DFT results

Compound & Symmetry & Case & Functional & Remark & top zone-centre optical mode [cm^-1] & expt. \\
\hline
Mg2Nb2Ti intermetallic & I4/mmm, no. 139 & - & MACE-MPA-0 (machine-learned potential) & without LO-TO splitting & 214 & - \\
Au5Sn & R32 & +0.75% uniaxial strain along [0001] & CHGNet 0.3.0 (machine-learned potential) & without LO-TO splitting & 60 & - \\
InAlO3 & R3m & +1.5% uniaxial strain along [11-20] & PBEsol & without LO-TO splitting & 647 & - \\
BaZn2MgSi2O8 & P-3 & - & HSE06 & without LO-TO splitting & 973 & - \\
rutile GeO2 & P4_2/mnm, no. 136 & sheared by +1.5% between the [001] and [100] axes & r²SCAN & without LO-TO splitting & 853 & unstrained GeO2 (rutile, P42/mnm): highest zone-centre phonon = 870 cm⁻¹ (B2g Raman) \\
In3PSb2 & Pmm2, no. 25 & - & PBEsol & without LO-TO splitting & 301 & - \\
Bi2STeSe & P2/m & - & rVV10 & without LO-TO splitting & 195 & - \\
FrCs4HBr4 & I4/m, no. 87 & uniaxial strain ε = +3% along [100] & HSE06 & without LO-TO splitting & 378 & - \\